First-principles data

Task: estimate the r2SCAN meta-GGA result for vacancy-mediated Ag diffusion in NbSi2 (space group P6_222) (on Nb's site, paired with a vacancy of Nb) (remark: not checked against measurements; an upper bound; activation energies built on it missed their lab check).
Answer: activation energy for migration in three dimensions 4.75 eV and maximum saddle-point energy of the dopant-moving jumps, with the lowest dopant–vacancy pair as zero 3.19 eV

Q: What does r2SCAN+rVV10 give for the band of the bend of SiH bonded to three Si (mixed with the bend of SiH bonded to Ge and two Si; 4 modes per cell) beside the reacting site before the step SiH2Cl2(g) → SiH2Cl* + Cl* (at two bonded surface atoms (bare Si and bare Ge)) on Si(110) with adsorbed H covering the rest of the surface (1.3 nm² cell) (remark: not checked against measurements)?
A: The integrated IR absorption intensity per cell, polarised along the surface normal is 2.0 km/mol.

Task: estimate the transition-state theory on r2SCAN+rVV10 result for a single adatom of In at a step of type A (square microfacet) on Al(111) (remark: this method missed its lab check on barriers; only a scale, as the barrier is under 3 kT).
Answer: rate constant k(25 °C) per path for terrace hops 4.6e+11 s⁻¹, rate constant k(100 °C) per path for terrace hops 5.4e+11 s⁻¹, rate constant k(250 °C) per path for terrace hops 6.4e+11 s⁻¹ and rate constant k(400 °C) per path for terrace hops 7e+11 s⁻¹

Task: estimate the DFT (PBEsol) result for wurtzite GaN with Li on 16.7% of the cation sites and Ta on 16.7% of the cation sites (stress-free, one quasi-random Ga32Li8Ta8N48 cell, lowest unconstrained path found for polarization reversal in 48 formula units) (remark: not checked against measurements).
Answer: ΔEsw (switching barrier) 63.0 meV per formula unit